DFT results

When Ga₃Ni₄La₂ in Cmce is calculated with r2SCAN meta-GGA, the unscreened Drude ħω_p is 2.63 eV, the lowest principal unscreened plasma frequency is 2.39 eV, the lowest bulk plasmon energy is 13.62 eV, the quasi-static Q_LSPR (−ε1/ε2) at 633 nm is 0.06, the absorptance averaged over the solar spectrum in the opaque limit is 42 % and the T_lum (film thickness 10 nm) is 23 %. We ran r2SCAN meta-GGA on NiLi₂Si₃ in P6₃/mmc and found that its unscreened Drude ħω_p is 3.22 eV, its lowest principal unscreened plasma frequency is 2.92 eV, its lowest bulk plasmon energy is 17.56 eV, its absorptance averaged over the solar spectrum in the opaque limit is 42 %, its T_lum (film thickness 10 nm) is 16 % and its bandwidth of hyperbolic dispersion is 0.00 eV. When Y2Ni3CuSi4 in P-4m2 is calculated with r2SCAN meta-GGA, the unscreened Drude ħω_p is 5.21 eV, the lowest principal unscreened plasma frequency is 4.37 eV, the lowest bulk plasmon energy is 17.22 eV, the quasi-static Q_LSPR (−ε1/ε2) at 633 nm is 0.11, the absorptance averaged over the solar spectrum in the opaque limit is 42 % and the T_lum (film thickness 10 nm) is 38 %. When Al₁₂Pd₇Ca₂ in P-6 is calculated with r2SCAN meta-GGA, the unscreened Drude ħω_p is 3.86 eV, the lowest principal unscreened plasma frequency is 2.71 eV, the lowest bulk plasmon energy is 15.46 eV, the quasi-static Q_LSPR (−ε1/ε2) at 633 nm is 0.18, the absorptance averaged over the solar spectrum in the opaque limit is 39 % and the T_lum (film thickness 10 nm) is 27 %. When In₆RhGe₂ in P-62m is calculated with r2SCAN meta-GGA, the unscreened Drude ħω_p is 4.99 eV, the lowest principal unscreened plasma frequency is 4.42 eV, the lowest bulk plasmon energy is 12.69 eV, the quasi-static Q_LSPR (−ε1/ε2) at 633 nm is 0.54, the absorptance averaged over the solar spectrum in the opaque limit is 27 % and the T_lum (film thickness 10 nm) is 12 %. When Sn₂PdRhBa in P4/nmm is calculated with r2SCAN meta-GGA, the unscreened Drude ħω_p is 3.97 eV, the lowest principal unscreened plasma frequency is 2.95 eV, the lowest bulk plasmon energy is 11.77 eV, the quasi-static Q_LSPR (−ε1/ε2) at 633 nm is 0.60, the absorptance averaged over the solar spectrum in the opaque limit is 40 % and the T_lum (film thickness 10 nm) is 36 %. When Pt₂MoMg in P4/mmm is calculated with r2SCAN meta-GGA, the unscreened Drude ħω_p is 5.82 eV, the lowest principal unscreened plasma frequency is 4.91 eV, the lowest bulk plasmon energy is 11.36 eV, the quasi-static Q_LSPR (−ε1/ε2) at 633 nm is 0.24, the absorptance averaged over the solar spectrum in the opaque limit is 36 % and the T_lum (film thickness 10 nm) is 19 %. When dizirconium silicide (Zr₂Si) in I4/mmm is calculated with r2SCAN meta-GGA, the unscreened Drude ħω_p is 4.29 eV, the lowest principal unscreened plasma frequency is 3.62 eV, the lowest bulk plasmon energy is 16.75 eV, the quasi-static Q_LSPR (−ε1/ε2) at 633 nm is 0.00, the absorptance averaged over the solar spectrum in the opaque limit is 42 % and the T_lum (film thickness 10 nm) is 22 %. When Sr2CuZn4Si3 in P-4m2 is calculated with r2SCAN meta-GGA, the unscreened Drude ħω_p is 4.22 eV, the lowest principal unscreened plasma frequency is 2.91 eV, the lowest bulk plasmon energy is 13.37 eV, the absorptance averaged over the solar spectrum in the opaque limit is 48 %, the T_lum (film thickness 10 nm) is 23 % and the bandwidth of hyperbolic dispersion is 0.06 eV. We ran r2SCAN meta-GGA on Hf₂MgC in R-3m and found that its unscreened Drude ħω_p is 3.59 eV, its lowest principal unscreened plasma frequency is 2.61 eV, its lowest bulk plasmon energy is 14.92 eV, its quasi-static Q_LSPR (−ε1/ε2) at 633 nm is 0.03, its absorptance averaged over the solar spectrum in the opaque limit is 45 % and its T_lum (film thickness 10 nm) is 25 %. When Ba5Se4Br in Immm is calculated with r²SCAN+rVV10, the unscreened Drude ħω_p is 2.58 eV, the lowest principal unscreened plasma frequency is 2.49 eV, the lowest bulk plasmon energy is 1.24 eV, the width Δ(ħω) of the transparency band above the plasmon is 2.01 eV, the absorptance averaged over the solar spectrum in the opaque limit is 75 % and the T_lum (film thickness 10 nm) is 96 %. We ran r2SCAN meta-GGA on Y3Ir2Zn in P4/mmm and found that its unscreened Drude ħω_p is 4.85 eV, its lowest principal unscreened plasma frequency is 3.73 eV, its lowest bulk plasmon energy is 12.68 eV, its quasi-static Q_LSPR (−ε1/ε2) at 633 nm is 0.52, its absorptance averaged over the solar spectrum in the opaque limit is 40 % and its T_lum (film thickness 10 nm) is 40 %. We ran r2SCAN meta-GGA on Sn₂CuCa₂ in C2/m and found that its unscreened Drude ħω_p is 3.35 eV, its lowest principal unscreened plasma frequency is 2.74 eV, its lowest bulk plasmon energy is 12.76 eV, its absorptance averaged over the solar spectrum in the opaque limit is 52 %, its T_lum (film thickness 10 nm) is 25 % and its bandwidth of hyperbolic dispersion is 0.09 eV. When Rb₂CsTe₂ in Cmcm is calculated with r²SCAN+rVV10, the unscreened Drude ħω_p is 1.92 eV, the lowest principal unscreened plasma frequency is 0.01 eV, the lowest bulk plasmon energy is 1.46 eV, the threshold photon energy ħω_ib for interband absorption is 2.57 eV, the width Δ(ħω) of the transparency band above the plasmon is 1.11 eV and the absorptance averaged over the solar spectrum in the opaque limit is 78 %. We ran r2SCAN meta-GGA on Al₈Au₅La₂Si₂ in Cmmm and found that its unscreened Drude ħω_p is 4.60 eV, its lowest principal unscreened plasma frequency is 2.91 eV, its lowest bulk plasmon energy is 14.59 eV, its quasi-static Q_LSPR (−ε1/ε2) at 633 nm is 0.31, its absorptance averaged over the solar spectrum in the opaque limit is 39 % and its T_lum (film thickness 10 nm) is 41 %. When Sc₄P₃Se in Cmmm is calculated with r2SCAN meta-GGA, the unscreened Drude ħω_p is 3.98 eV, the lowest principal unscreened plasma frequency is 3.90 eV, the lowest bulk plasmon energy is 1.01 eV, the width Δ(ħω) of the transparency band above the plasmon is 0.00 eV, the absorptance averaged over the solar spectrum in the opaque limit is 61 % and the T_lum (film thickness 10 nm) is 40 %. When Ag₃Pd₂Sr in P6/mmm is calculated with r2SCAN meta-GGA, the unscreened Drude ħω_p is 5.31 eV, the lowest principal unscreened plasma frequency is 5.16 eV, the lowest bulk plasmon energy is 6.83 eV, the quasi-static Q_LSPR (−ε1/ε2) at 633 nm is 0.61, the absorptance averaged over the solar spectrum in the opaque limit is 39 % and the T_lum (film thickness 10 nm) is 45 %. We ran r2SCAN meta-GGA on Hf5Ni2Ir in I4/mcm and found that its unscreened Drude ħω_p is 2.06 eV, its lowest principal unscreened plasma frequency is 1.58 eV, its lowest bulk plasmon energy is 17.90 eV, its quasi-static Q_LSPR (−ε1/ε2) at 633 nm is 0.02, its absorptance averaged over the solar spectrum in the opaque limit is 41 % and its T_lum (film thickness 10 nm) is 23 %. When Rh₃Ba₅ in P6₃/mcm is calculated with r2SCAN meta-GGA, the unscreened Drude ħω_p is 2.05 eV, the lowest principal unscreened plasma frequency is 1.82 eV, the lowest bulk plasmon energy is 5.34 eV, the absorptance averaged over the solar spectrum in the opaque limit is 46 %, the T_lum (film thickness 10 nm) is 27 % and the bandwidth of hyperbolic dispersion is 0.00 eV. We ran r2SCAN meta-GGA on PdNb₅ in Cmmm and found that its unscreened Drude ħω_p is 5.19 eV, its lowest principal unscreened plasma frequency is 5.04 eV, its lowest bulk plasmon energy is 12.86 eV, its quasi-static Q_LSPR (−ε1/ε2) at 633 nm is 0.52, its absorptance averaged over the solar spectrum in the opaque limit is 30 % and its T_lum (film thickness 10 nm) is 17 %. We ran r2SCAN meta-GGA on ScNi12B6 in R-3m and found that its unscreened Drude ħω_p is 3.28 eV, its lowest principal unscreened plasma frequency is 3.16 eV, its lowest bulk plasmon energy is 13.46 eV, its quasi-static Q_LSPR (−ε1/ε2) at 633 nm is 0.27, its absorptance averaged over the solar spectrum in the opaque limit is 41 % and its T_lum (film thickness 10 nm) is 30 %. When PdAg₂Rb₃Br₉ in P-3m1 is calculated with r²SCAN+rVV10, the unscreened Drude ħω_p is 1.71 eV, the lowest bulk plasmon energy is 2.37 eV, the width Δ(ħω) of the transparency band above the plasmon is 0.00 eV, the quasi-static Q_LSPR (−ε1/ε2) at 633 nm is 0.42, the absorptance averaged over the solar spectrum in the opaque limit is 63 % and the T_lum (film thickness 10 nm) is 80 %. We ran r2SCAN meta-GGA on ZnCu₈Ge₂ in Immm and found that its unscreened Drude ħω_p is 6.55 eV, its lowest principal unscreened plasma frequency is 6.09 eV, its lowest bulk plasmon energy is 14.89 eV, its quasi-static Q_LSPR (−ε1/ε2) at 633 nm is 1.7, its absorptance averaged over the solar spectrum in the opaque limit is 26 % and its T_lum (film thickness 10 nm) is 42 %. We ran r2SCAN meta-GGA on Sc₆BSe₅ in C2/m and found that its unscreened Drude ħω_p is 3.54 eV, its lowest principal unscreened plasma frequency is 3.43 eV, its lowest bulk plasmon energy is 18.23 eV, its absorptance averaged over the solar spectrum in the opaque limit is 64 %, its T_lum (film thickness 10 nm) is 55 % and its bandwidth of hyperbolic dispersion is 0.00 eV.